First-principles data

With DFT-PBEsol, we obtain for scandium monogermanide (Cmcm, #63) (shear strain of +1.5% between the [001] and [100] directions) a lowest optical phonon at the zone centre (negative if imaginary) of 113.7 cm⁻¹.
With PET-MAD-S 1.6 (machine-learned potential), we obtain for LiCu3TiTe4 (P-43m, #215) a lowest optical phonon at the zone centre (negative if imaginary) of 53.25 cm⁻¹.
Calculations on Cs2HgGeSe4 (I-42m, #121) with DFT-r2SCAN yield a lowest optical phonon at the zone centre (negative if imaginary) of 33.42 cm⁻¹, a mean electronic relative permittivity of 5.076, a long-wavelength refractive index (mean over directions) of 2.253 and a birefringence (extraordinary less ordinary index) of 0.415.
Calculations on Cs4SSe (R-3m, #166) with DFT-PBEsol yield a lowest optical phonon at the zone centre (negative if imaginary) of 33.60 cm⁻¹, a mean electronic relative permittivity of 3.667, a long-wavelength refractive index (mean over directions) of 1.915 and a birefringence (extraordinary less ordinary index) of 0.001.
With DFT-PBEsol, we obtain for InAl3P2Sb2 (Cm, #8) (using the GaAl3P2Sb2 cell parameters) a lowest optical phonon at the zone centre (negative if imaginary) of 42.92 cm⁻¹.
With DFT-PBEsol, we obtain for Li3TaO4 (C2/m) (-3% biaxial strain in the (001) plane) a lowest optical phonon at the zone centre (negative if imaginary) of 130.1 cm⁻¹, a mean lattice thermal conductivity at 300 K of 10.76 W/(m K) and a mean lattice thermal conductivity at 300 K with a single isotope of each element of 10.81 W/(m K).
Calculations on BaCaAu2Ag2 (P-3m1, #164) (at a pressure of 4 GPa) with DFT-r2SCAN yield a lowest optical phonon at the zone centre (negative if imaginary) of 53.77 cm⁻¹.
With PET-MAD-S 1.6 (machine-learned potential), we obtain for Na2BaP2 (I4/mmm, #139) a lowest optical phonon at the zone centre (negative if imaginary) of 102.2 cm⁻¹.